Computed values

Compound & Symmetry & System & Theory & γ_surf [J m⁻²] \\
\hline
Au1 Mn2 Zr3(110) & #123 & 8.9 Å thin film & SevenNet-l3i5 (machine-learned potential) & 1.28 \\